First-principles data

At the HSE06 level, α-CsSnI3 (Pm-3m) (-2% uniaxial strain along [001]) shows a calculated electronic band gap of 0.72 eV.
According to r2SCAN0, trirutile-type NiTa2O6 (spins ferromagnetic) has a calculated electronic band gap of 5.42 eV.
According to HSE06@PBE, Ge2CO2 (I-4m2) (-2.4% biaxial strain in the (001) plane) has a calculated electronic band gap of 2.88 eV.
According to LDA, Ga3Al3AsP5 (P1) (at 2 GPa) has a calculated electronic band gap of 1.36 eV.
According to r2SCAN, Pb5Se2Te3 (C2/m) (+1% biaxial strain in the (001) plane, other dimensions held) has a calculated electronic band gap of 0.75 eV.
According to HSE06@PBE, a sheet of SnS has a calculated electronic band gap of 2.00 eV.
According to GFN1-xTB (tight binding), SiGe (R-3m) (+1% biaxial strain in the (0001) plane, other dimensions held) has a calculated electronic band gap of 0.19 eV. Measurements on Si0.5Ge0.5 (alloy, amorphous) find an optical gap of 1.45 eV (film, hydrogenated a-Si,Ge:H, about 50 at.% Ge, glow discharge, Tauc plot).
At the r2SCAN level, ScInGa2O6 (R3) shows a calculated electronic band gap of 3.46 eV.
According to HSE06@PBE, AlBNP (P-6m2) (-0.75% biaxial strain in the (0001) plane) has a calculated electronic band gap of 1.17 eV.
According to PBE, LaYSc2O6 (P-3m1) (+5.4% shear strain between [11-20] and [0001]) has a calculated electronic band gap of 3.27 eV.
According to LAK, SrCaTa2O6 (Imm2) (-3.6% biaxial strain in the (001) plane) has a calculated electronic band gap of 0.00 eV.
According to HSE06@PBE, Zn2SSe (P3m1) has a calculated electronic band gap of 2.57 eV.